First-principles data

crystal & case & functional & remark & result \\
\hline
hydroxylated α-Al2O3(0001) (15.3 bridging OH/nm²) & C atom (in a molecule with no bond to the surface; bonded to 3 H and C; one of 12 alike) of intact adsorbed Hf(OtBu)4, at a coverage of 0.73/nm² & r²SCAN ΔSCF on r²SCAN+rVV10 geometries & not checked against measurements & core-level C 1s binding-energy shift (relative to C bonded to 3 H and C in gaseous Hf(OtBu)4) -0.81 eV; initial-state part of the C 1s shift (relative to C bonded to 3 H and C in gaseous Hf(OtBu)4) 0.02 eV; final-state (screening) part of the C 1s shift (relative to C bonded to 3 H and C in gaseous Hf(OtBu)4) -0.83 eV \\
β-Si3N4(0001) with 6.0 OH and 6.0 NH per nm² & C atom (in C11H24N3Zr; bonded to 3 H and N; one of 6 alike) of reacted ZrCp(NMe2)3 (turned into C11H24N3Zr (with H from the slab, on O)), coverage 0.67 per nm² & r²SCAN ΔSCF on r²SCAN+rVV10 geometries & not checked against measurements; the surface is metastable, as it has a lower form; other products may be lower & core-level C 1s binding-energy shift (relative to C bonded to 3 H and N in gaseous ZrCp(NMe2)3) -0.18 eV; initial-state part of the C 1s shift (relative to C bonded to 3 H and N in gaseous ZrCp(NMe2)3) 0.62 eV; final-state (screening) part of the C 1s shift (relative to C bonded to 3 H and N in gaseous ZrCp(NMe2)3) -0.80 eV \\
α-cristobalite SiO2(101) slab with single (Q3) silanols at a coverage of 4.9 nm⁻² & C atom (in C6H17N2OZr; bonded to 3 H and N; C-N 1.45 Å) of the adsorbed product of the step O-Zr(NEtMe)3* + H2O → O-Zr(NEtMe)2(OH)* + HNEtMe (earlier: Zr(NEtMe)4 binds at O-H and loses NEtMe as HNEtMe), at a coverage of 0.61/nm² & HSE06 ΔSCF on r²SCAN+rVV10 geometries & not checked against measurements; the product may have lower forms & core-level C 1s binding-energy shift (relative to C bonded to 3 H and N in gaseous Zr(NEtMe)4, a mean over 4 such atoms) 0.35 eV \\
hydroxylated monoclinic HfO2(-111), with 2.3 terminal OH and 2.3 bridging OH per nm² & C atom (in C2H6GaO; bonded to 3 H and C) of the adsorbed product of the step O-GaEt2* + H2O → O-GaEt(OH)* + C2H6 (earlier: GaEt3 binds at O-H and loses Et as C2H6), coverage 0.76 per nm² & r²SCAN ΔSCF on r²SCAN+rVV10 geometries & not checked against measurements; the product may have lower forms & core-level C 1s binding-energy shift (relative to C bonded to 3 H and C in gaseous GaEt3) -0.17 eV; initial-state part of the C 1s shift (relative to C bonded to 3 H and C in gaseous GaEt3) 0.61 eV; final-state (screening) part of the C 1s shift (relative to C bonded to 3 H and C in gaseous GaEt3) -0.78 eV \\
hydroxylated wurtzite ZnO(0001), with 5.6 bridging OH per nm² & C atom (bonded to 3 H and C; one of 2 alike) of intact adsorbed ZnEt2, coverage 0.92 per nm² & r²SCAN ΔSCF on r²SCAN+rVV10 geometries & not checked against measurements; the slab has an unscreened polarization field; at best metastable, as a reacted form is lower; a bond of the surface opens & core-level C 1s binding-energy shift (relative to C bonded to 3 H and C in gaseous ZnEt2) -2.13 eV; initial-state part of the C 1s shift (relative to C bonded to 3 H and C in gaseous ZnEt2) -0.80 eV; final-state (screening) part of the C 1s shift (relative to C bonded to 3 H and C in gaseous ZnEt2) -1.33 eV \\
Ru(0001) surface with a monolayer of hydrogen adsorbed at fcc hollow sites & C atom (in a molecule with no bond to the surface; bonded to H and 2 C; one of 5 alike) of intact adsorbed aniline, at a coverage of 0.99/nm² & RPBE ΔSCF on r²SCAN+rVV10 geometries & not checked against measurements & core-level C 1s binding-energy shift (relative to C bonded to H and 2 C in gaseous aniline, a mean over 5 such atoms, after adding the adsorbate-free surface's work function) -1.14 eV \\
SiO2/4H-SiC (polar faces) & C atom (bonded to 1 B at 1.64 Å and 3 Si at 1.90 to 1.91 Å; bonded to the added B; 1.3 Å into the 4H-SiC from the interface at the Si face (0001) of 4H-SiC) at a Si dangling bond (backed by three C) with B in place of the Si (charge 0; 1.2 Å into the 4H-SiC from the interface at the Si face (0001) of 4H-SiC) in a stack & PBEsol ΔSCF on HSE06 geometries & atoms' shifts narrowly missed their lab check; one small model of the interface & core-level C 1s binding-energy shift (relative to the mean line inside the 4H-SiC without the defect) 0.16 eV; initial-state part of the C 1s shift (relative to the mean line inside the 4H-SiC without the defect) 0.03 eV; final-state (screening) part of the C 1s shift (relative to the mean line inside the 4H-SiC without the defect) 0.13 eV \\
bare, unpassivated (-111) surface of the monoclinic polymorph of ZrO2 & C atom (in C3H5O2; bonded to 2 H and 2 C) of reacted EtCOOH (split into C3H5O2 (on Zr) and H (on O)), at a coverage of 0.75/nm² & r²SCAN ΔSCF on r²SCAN+rVV10 geometries & not checked against measurements; other products may be lower & core-level C 1s binding-energy shift (relative to C bonded to 2 H and 2 C in gaseous EtCOOH) -1.09 eV; initial-state part of the C 1s shift (relative to C bonded to 2 H and 2 C in gaseous EtCOOH) 0.10 eV; final-state (screening) part of the C 1s shift (relative to C bonded to 2 H and 2 C in gaseous EtCOOH) -1.19 eV \\